We ran PBE0-D4//rev-vdW-DF2 on solid Ni(C12H28NP2Se2)2 (C12H28NP2Se2 has SMILES CC(C)P(=[Se])(N=P([Se-])(C(C)C)C(C)C)C(C)C) (molecular crystal, space group P-1, 2 formula units per primitive cell) (remark: the same calculation in rev-vdW-DF2 missed its lab check on differences between like compounds) and found that its ΔE_sub (static, no vibrations) is 190.6 kJ mol⁻¹, its estimated sublimation enthalpy ΔH_sub at 298 K (static ΔE_sub − 2RT) is 185.7 kJ mol⁻¹ and its D4 vdW part of the vibrationless sublimation energy is 206.9 kJ mol⁻¹. When a Hf dopant on a Nb site in ferroelectric LiNbO3 is calculated with r²SCAN, the closest hafnium–oxygen distance, charge state +3 is 1.92 angstrom, the hafnium displacement from the lattice site in the +3 charge state is 0.34 angstrom, the closest hafnium–oxygen distance, charge state 0 is 1.98 angstrom and the hafnium displacement from the lattice site in the 0 charge state is 0.17 angstrom. We ran DD-RSH-CAM on an Ag interstitial defect in ZnInGaO4 (space group R3m) (remark: a lower state may be missing; less sure for a partly filled d or f shell; the host's gap may be too wide; this method missed its lab check) and found that its (+3/+2) charge transition level above the VBM is 1.01 eV, its (+3/+2) charge transition level below the CBM is 3.46 eV, its (+2/+1) charge transition level above the VBM is 1.50 eV and its (+2/+1) charge transition level below the CBM is 2.97 eV. We ran r²SCAN on F trapped at a vacancy of Si in Ni2Si (space group Pnma) (F next to 10 Ni) and found that its smallest ħω of the three localized F modes in a rigid host lattice is 11 meV, its second-lowest of the three local vibrational mode energies of F (host atoms fixed) is 16 meV and its ħω_max of the three F modes (fixed host) is 25 meV. We ran HSE06-D3(BJ)//r2SCAN+rVV10 on the etch step (*O)3SiF + H2O(g) → (*O)2SiF(OH) + *OH (H2O breaking the Si-O back bond) on α-cristobalite SiO2(101) with 4.9 F per nm² (1.63 nm² cell) (remark: r2SCAN+rVV10 missed its lab check on barriers) and found that its energy barrier from the adsorbed reactants to the transition state is 1.30 eV, its energy of the transition state with respect to the infinitely separated reactants is 1.04 eV, its E_a,rev is 0.61 eV and its overall energy barrier (largest rise from any state to a later one) is 1.30 eV. We ran r2SCAN+rVV10 on the ligand transfer F* + SiCl4 → Cl* + SiFCl3, which hands Cl to a top Ca atom (originally bonded to 7 F) on CaF2 (111) surface (1.52 nm² cell) and found that its Cl-Ca distance of the newly formed bond in the product is 2.81 angstrom. We ran r²SCAN on NaCl-type Al0.67Sc0.33N with calcium substituting for 12.5% of the cations and charge-balancing vacancies at 4.17% of the nitrogen positions (stress-free, one quasi-random Al26Sc16Ca6N46 cell) (remark: not checked against measurements) and found that its a is 4.361 angstrom. When an O vacancy near the interface of amorphous HfO2 on monolayer WSe2 (5.0 Å into the amorphous HfO2 from interface 2, at a site bonded to 3 Hf) is calculated with HSE06+D3(BJ) (remark: one site in one model; shallow levels aren't counted; the defect moves or rebonds away from this site; a lower structure may be missing), the stable charge state q for all Fermi levels in the gap of the WSe2 monolayer is 2 e. When Sb on Si's site in beta-Si3N4 (space group P63/m) (net spin 1 μB at charge 0 and 0 μB at charge -1, in a metastable form at charge 0) is calculated with DD-r2SCAN (remark: it has rearranged away from the named sites; one charge is never the lowest (negative U); such values missed their lab check), the E_rel (q = 0, from the q = -1 geometry) is 0.95 eV, the dimensionless Huang–Rhys coupling constant S for the defect relaxing in charge state 0 from its charge -1 geometry is 12, the 1D effective phonon energy ħΩ, charge 0, 0/-1 CCD is 69 meV, the E_rel (q = -1, from the q = 0 geometry) is 1.01 eV, the dimensionless Huang–Rhys coupling constant S for the defect relaxing in charge state -1 from its charge 0 geometry is 12 and the 1D effective phonon energy ħΩ, charge -1, 0/-1 CCD is 77 meV. When the reaction ZnEt2 → C4H9Zn* + H* (by C-H scission; ZnEt2 = diethylzinc) on bare Mo(110) slab (1.12 nm² cell) is calculated with r2SCAN+rVV10, the d_TS(C–H) of the bond cleaved in the reaction is 1.66 angstrom, the lower bound on ν_imag of the transition state is 782 cm-1 and the ZPE correction to E_TS (reference: separated reactants) is -0.19 eV. When a free-standing (001) film of 6 cation layers cut from polar orthorhombic (Pca21) Hf0.5Zr0.5O2 (polar axis c, Hf and Zr in alternate planes, with 1 H2O taken up on each face and 1 × (H⁺ taken off on the positive face and H⁺ added on the negative face) per 26 Å² cell) is calculated with HSE06 on r2SCAN+rVV10 geometries (remark: not checked against measurements; sensitive to the arrangement of H), the vacuum level (VL) offset of the +P face with respect to the −P face is 1.13 eV. When an Ir dopant on a Si site in 3C-SiC is calculated with HSE06, the emission FWHM at 300 K for hole capture in charge state 0 is 0.39 eV. We ran HSE06 on a Si interstitial defect in BN (space group F-43m) (remark: the guest may have taken a host atom's site) and found that its closest silicon–nitrogen distance, charge state +2 is 1.68 angstrom and its closest silicon–nitrogen distance, charge state 0 is 1.72 angstrom. We ran a collision-limit estimate on r2SCAN-D4//PBE0-D3(BJ) on the gas-phase reaction MgCp2 → MgCp + Cp (remark: not checked against measurements) and found that its upper-bound log10 k(p→∞) at 200 °C, with k in s⁻¹ is -16.2, its upper-bound log10 k(p→∞) at 300 °C, with k in s⁻¹ is -9.9 and its upper-bound log10 k(p→∞) at 400 °C, with k in s⁻¹ is -5.5. When an O atom (of a hydroxyl; neighbours Zn at 1.99 Å (which has 4 O), Zn at 2.04 Å (3 O), In at 2.40 Å (6 O); H at 0.995 Å; 1.0 Å from the defect) at interstitial H (charge -1; as a hydroxyl; nearest metals Zn at 2.4 Å, Zn at 2.4 Å, Zn at 2.5 Å, In at 2.8 Å and In at 2.9 Å) in amorphous In-Ga-Zn oxide (In:Ga:Zn = 3:1:2) is calculated with r²SCAN (remark: not checked against measurements; a learned potential made the glass; metals trap two of the electrons, and in HSE06 such forms are almost never as stable as charge +1; without the cell's charged background, about 0.2 eV higher per unit of positive charge; with the core hole its sign may differ), the ΔE_B(O 1s, initial state) with respect to the pristine-film O average is 0.31 eV and the initial-state O 1s core-level binding energy shift relative to the same atom in the defect-free structure is -0.04 eV. We ran r2SCAN+rVV10 on the etch step *WO + *F → WOF(g) (the W is an adatom, and takes F from the terrace) on W(110) with 3.5×10¹⁴ F/cm² on its terrace (1.13 nm² cell) (remark: not checked against measurements; a higher saddle may lie on the way; the open-shell product is less sure; the saddle may be that of another motion) and found that its overall barrier height with desorption, max(E_j − E_i) for state j after state i is 6.46 eV. When the reaction F* + BuSH → SBu* + HF (BuSH = butanethiol) on amorphous HfO2 with 6.7 F per nm² (1.19 nm² cell, gas at 10 Pa) is calculated with transition-state theory on ωB97M-V//r2SCAN+rVV10 (remark: not checked against measurements; one patch of a glass that a learned potential made; other bonds change too; the slab has a lower form), the Arrhenius activation energy for desorption of the gaseous product at 250 °C is 1.08 eV and the common logarithm of k_des in s⁻¹ for the volatile product at 250 °C is 5.8. When the aqueous cleavage of the Si-Cl bond of Si(SiH3)3-Cl (a cluster model of silicon after a halogen's etch) by water (helped by H3PO4) (3 further explicit waters, etchant at 1 mol/L, associative path) is calculated with LC-ωPBE-D3(BJ)/SMD//B3LYP-D4 (remark: this method missed its lab check), the Gibbs free energy barrier at 25 °C (largest rise from the reactants or any preceding minimum) is 39.8 kJ mol⁻¹ and the decadic logarithm of the Eyring–Polanyi rate per bond in s⁻¹ at 25 °C with etchant at 1 mol dm⁻³ is 5.8. When a surface Si atom (bonded to H and 3 Si, and to B of the adsorbate; 0.1 Å below the adsorbate-free surface's top heavy atom) beside intact adsorbed BH3 on H-covered Si(100)-p(2×1) with all dimers doubly occupied (one H per dimer Si) (coverage 0.85 per nm²) is calculated with r2SCAN+rVV10, the bond distance R(Si–H) is 1.64 angstrom, the minimum Si–Si bond length is 2.34 angstrom, the longest Si–Si bond is 2.44 angstrom and the distance from surface Si to the bonded B atom of the adsorbate is 2.24 angstrom. We ran r2SCAN+rVV10 on the reaction SiH3(g) + Cl* → SiH3Cl(g) (abstraction by a radical) at a surface Ge atom next to Si on Si(001)-2x1:Cl (2.36 nm² cell) and found that its ZPE contribution to the overall reaction energy, with reactants and products both at infinite separation is 0.10 eV. We ran ωB97M-V//ωB97X-D3(BJ) on gaseous Zr(NH2)(NMe2) (name: amido(dimethylamido)zirconium) (remark: not checked against measurements; a ground state's spin is unsure; spin-contaminated; not a one-electron transition, so may not be a spectrum's first strong band) and found that its vertical ionization energy is 5.83 eV. We ran B3LYP-D4/C-PCM on aqueous-phase Si(SiH3)3-Br (before any attack on the bond shown by the dash) and found that its d(Si–Br) for the bond to the leaving group is 2.303 angstrom. When the APB on (110) in ZnS (space group F-43m) (after sliding sideways from the ideal structure, with 2×10²⁰ free electrons per cm³) is calculated with LDA on r2SCAN geometries (remark: not checked against measurements), the fault energy per unit area is 2325 mJ/m². When a Cl atom (bonded to Hf, and to Ir of the surface; one of 3 alike) of intact adsorbed HfCl4 on Ir(111) (clean surface) (coverage 0.98 per nm²) is calculated with r2SCAN on r2SCAN+rVV10 geometries, the Cl Bader charge (ground state) is -0.52 e, the final-state Bader charge of Cl, including the core-hole charge is 0.00 e, the gain in QTAIM electron population of the adsorbate due to the core hole (exaggerates the charge transfer) is 0.59 and the initial-state ΔBE(Cl 2p3/2) range across like atoms (max − min) is 0.19 eV. We ran r2SCAN+rVV10 with HSE06 band edges on Fe on Sn's site in α-SnO (space group P4/nmm) (in the growth that favours it most, with chemical potentials relative to the elements of -0.03 eV for Fe and 0 eV for Sn) (remark: an unsure finite-size correction; not checked against measurements) and found that its defect formation energy at the valence band maximum (q = +1) is 1.38 eV, its defect formation energy at the valence band maximum (q = 0) is 0.77 eV and its defect formation enthalpy with the Fermi energy at midgap is 0.77 eV. When the OSiO adsorbate on Ru(10-15) is calculated with r2SCAN+rVV10//rev-vdW-DF2 (remark: the same calculation in rev-vdW-DF2 missed its lab check), the formation energy referenced to gas-phase H2O, SiH4 and H2 is -3.61 eV. We ran B2GP-PLYP-D3(BJ)//ωB97X-D3(BJ) on the gas-phase dissociative ionization e⁻ + ZnMe2(NMe3) → ZnMe(NMe3) + CH3⁺ + 2 e⁻ (remark: not checked against measurements) and found that its thermodynamic threshold (T = 0 K) is 12.87 eV. When a H interstitial defect in zincblende GaAs (charge 0, spin 1/2, about C3v symmetry, nucleus: Ga with 1 H at 1.68 Å and 3 As at 2.43 Å, 3.39 Å from the atom with the most spin) is calculated with DD-PBE0 on HSE06 geometries (remark: this charge is never the stable one; the isotropic part lacks core polarization), the ⁶⁹Ga isotropic hyperfine coupling is 932 MHz and the ⁶⁹Ga anisotropic hyperfine parameter b (A∥ = a + 2b) is 55.3 MHz. We ran binary-encounter-Bethe (BEB) theory on Hartree-Fock orbitals with an ωB97M-V threshold on gaseous SiHFI2 (name: fluorodiiodosilane) (remark: not checked against measurements) and found that its Maxwellian electron-impact ionization rate coefficient at T_e = 2 eV is 5.1e-16 m³/s, its Maxwellian electron-impact ionization rate coefficient at T_e = 3 eV is 4e-15 m³/s, its Maxwellian electron-impact ionization rate coefficient at T_e = 5 eV is 2.4e-14 m³/s and its Maxwellian electron-impact ionization rate coefficient at T_e = 10 eV is 1.1e-13 m³/s. We ran harmonic transition-state theory on rev-vdW-DF2 on *SiH2CH2CHCH2 → *CH2CHCH2 + *SiH2 on the Si-terminated (111) facet of CoSi2 (remark: this method missed its lab check on barriers) and found that its log10 of the forward rate coefficient in s⁻¹ at 200 °C is 9.5, its log10 of the forward rate coefficient in s⁻¹ at 300 °C is 10.3, its log10 of the forward rate coefficient in s⁻¹ at 400 °C is 10.8 and its log₁₀(k_−1/s⁻¹), reverse step, per site with θ = 1 for each reacting adsorbate, T = 300 °C is 9.4. When the reaction O-H* + MoCl5 → O-MoCl4* + HCl at a full inhibitor layer of CF3C2H4SH (bound by CF3C2H4SH + OH* → C3H4SF3* + H2O; 2.7 per nm²) on amorphous Al2O3 with 7.2 OH/nm² (1.11 nm² cell) is calculated with HSE06-D3(BJ)//r2SCAN+rVV10 (remark: not checked against measurements; one patch of a glass that a learned potential made; other bonds change too; the slab has a lower form), the ΔE_rxn (separated reactants → separated products) is -0.68 eV. When a Zn atom (bonded to 4 O; to 5 O without the defect; 2.03 Å from the defect) at an O vacancy holding one H (charge +1; as H on metal; the missing O was bonded to 4 Zn; nearest metals Zn at 2.0 Å, Zn at 2.1 Å, Zn at 2.2 Å, Zn at 2.6 Å and Zn at 3.6 Å) in amorphous indium-zinc oxide (1:5 In:Zn) is calculated with LAK on r2SCAN geometries (remark: such values missed their lab check; a learned potential made the glass; includes a lasting rearrangement of the glass), the zinc-67 quadrupolar coupling C_Q is 14.9 MHz.